Simulation summary

According to rev-vdW-DF2//r2SCAN+rVV10, HF adsorbed on fluorinated anatase TiO2(101), with 5.2 terminal F and 5.2 bridging F per nm² (coverage 0.86 per nm², intact) (remark: not checked against measurements) has an E_ads (negative for stable adsorption) of -0.19 eV.
According to r2SCAN+rVV10//rev-vdW-DF2, CoH(PF3)4 adsorbed on the mixed aluminum/cobalt-terminated (110) face of CoAl already covered with 1.9 PF3 species per square nanometer (supercell area of 1.6 nm²) (remark: the same calculation in rev-vdW-DF2 missed its lab check on clean surfaces; the slab's lower magnetic state isn't used) has an adsorption energy (negative values indicate binding) of -0.84 eV and a weakening of adsorption relative to the clean surface (positive if weaker) of -0.22 eV.
At the RPBE-D3//r2SCAN+rVV10 level, trisilylamine adsorbed on bare α-Al2O3(0001) (molecularly adsorbed at 0.73 per nm²) (remark: not checked against measurements; at best metastable, as a reacted form is lower in r2SCAN+rVV10) shows an E_ads (negative for stable adsorption) of -1.89 eV.
At the r2SCAN+rVV10//rev-vdW-DF2 level, Ir(Me-amd)(CO)2 adsorbed on Al/Ir-terminated IrAl(110) (Me-amd: N,N'-dimethylacetamidinate) (remark: the same calculation in rev-vdW-DF2 missed its lab check) shows an adsorption energy (negative values indicate binding) of -3.48 eV and a ΔEf (vs. Ir(s), CH4(g), NH3(g), H2O(g), H2(g)) of 6.85 eV.
According to r2SCAN+rVV10, Hf(OtBu)4 adsorbed on bare Cu(111) (coverage 0.67 per nm², intact) (remark: this method missed its lab check) has an E_ads (negative for stable adsorption) of -1.63 eV.
At the optB88-vdW//rev-vdW-DF2 level, CO2(ads) on nitrogen-terminated ε-TaN(10-11) (remark: the same calculation in rev-vdW-DF2 missed its lab check) shows an adsorption energy (negative values indicate binding) of -2.61 eV and a ΔEf (vs. H2O(g), CH4(g), H2(g)) of -0.73 eV.
According to RPBE-D3//r2SCAN+rVV10, SiMe3(NMe2) adsorbed on β-Si3N4(0001) with 6.0 F and 6.0 NH per nm² (molecularly adsorbed at 0.67 per nm²) (remark: not checked against measurements) has an E_ads (negative for stable adsorption) of -0.49 eV.
According to r2SCAN+rVV10, BCl3 adsorbed on bare MgO(100) (coverage 0.71 per nm², intact) (remark: not checked against measurements; a bond of the surface opens) has an E_ads (negative for stable adsorption) of -2.27 eV.